Calculated properties

## a-InGaZnO4, Ga atom (neighbours O at 1.87, 1.88, 1.90 and 1.95 Å; nearest metal In at 3.01 Å; 2.47 Å from the defect) at interstitial H (charge +1; as a hydroxyl; nearest metals Ga at 2.5 Å, In at 2.6 Å, In at 2.8 Å, Zn at 2.8 Å and Ga at 2.8 Å)
r2SCAN ΔSCF results
remark: not checked against measurements; a learned potential made the glass; without the cell's charged background, about 0.2 eV higher per unit of positive charge
Ga 2p core-level shift (CLS) from the mean Ga binding energy in the pristine film: 0.65 eV